Calculated properties

RPBE predicts that substitutional W on the Cu site at the coincidence-site interface of Al-terminated θ-CuAl2(001) and N-terminated WC-structured TaN(0001) (one solute atom per 1.08 nm², with TaN strained 0.1% and -3.7% to fit a 3:15 surface-cell match at 15° rotation) (remark: not checked against measurements; an idealized interface, with no sites tried inside the TaN) has a segregation energy from a substitutional site in bulk CuAl2 (negative if bound) (most stable site) of -0.91 eV. DFT (r2SCAN) gives Mo replacing Al at the (112)[1-10] STGB in θ-CuAl2 (Al substitutional site, 0.9 Å off the boundary plane, 1 solute/0.83 nm²) (remark: not checked against measurements) a segregation energy from a substitutional site in bulk CuAl2 (negative if bound) of -0.74 eV.